Calculated properties

Crystal; Symmetry; Case; measured; Functional; Remark; Result
orthorhombic SrGa2B2O7; Cmcm; -; -; HSE06; -; "calculated least direct gap 6.11 eV; calculated band gap with spin-orbit coupling 6.02 eV"
orthorhombic CuGaSeS (101); I212121; -; -; r²SCAN; -; surface energy 0.5 J/m²
orthorhombic SbAsTe3; Pnma; -; -; r²SCAN+D4; -; volume 33 Å³ per atom
orthorhombic ScZr2Sn; Cmcm; -; -; r²SCAN; -; formation energy -0.4 eV per atom
monoclinic Fe7Ge3; C2/m; -; -; r²SCAN; -; bulk modulus 142 GPa
monoclinic AgPtPS2; P21/c; -; -; a calculation of effective masses (r²SCAN on HSE06's structure, without spin-orbit coupling); -; "density-of-states mass of the electrons 1.19 mₑ; density-of-states mass of the holes 2.32 mₑ; mean hole mass 1.26 mₑ; electrons' least distance to the next band, among the states near their edge 0.00 eV; electron mass in the lightest direction 0.36 mₑ; electron mass in the heaviest direction 1.27 mₑ"
rhombohedral Fe8Ga (21-31); R-3; -; -; r²SCAN; -; surface energy 2.4 J/m²
triclinic Ga7Ti8RuF48; P-1; -; -; r²SCAN+U; -; volume 13 Å³ per atom
triclinic Sr3Ga3N5; P-1; -; density 5.322 g/cm³ (triclinic, X-ray density); r²SCAN; -; "density 5.33 g/cm³; energy above competing phases -2 meV/atom; cohesive energy 4.19 eV/atom"
trigonal Mg2Ga2Se2S3; P-3m1; -; -; HSE06+D3; -; formation energy -1.2 eV per atom
ZrSnO4; P2/c; -; -; r²SCAN+rVV10; -; net magnetic moment 0.0 μB per atom
half-Heusler ScPtSb; F-43m; -; -; HSE06; -; calculated least direct gap 1.30 eV
orthorhombic NiTeO3 (001); Pnma; -; -; HSE06, as a correction to r²SCAN+U+rVV10; -; "ionisation energy by HSE06 6.14 eV; electron affinity by HSE06 at the most stable face 2.33 eV"
orthorhombic Ba3Ti2O7; Fmm2; -; -; r²SCAN; -; "shear modulus 53 GPa; Young's modulus 135 GPa"
monoclinic Na3ErV2O8; P21/c; F dopant on an O site (F(O)); -; the study of a defect in HSE06 (with r²SCAN's lattice and size correction); 4f levels left out; "defect's acceptor level by HSE06, above the valence-band top 4.34 eV; defect's deepest level by HSE06, from the nearer band edge 2.17 eV; dopant donor level below the conduction-band bottom, by HSE06 2.17 eV"
Ni2Pt3; P-1; interstitial S; -; r²SCAN; -; "binding energy of one added S atom -1.59 eV; volume that one added S atom takes up 15.3 Å³; change of the cell's net moment with one S atom added -2.88 μB"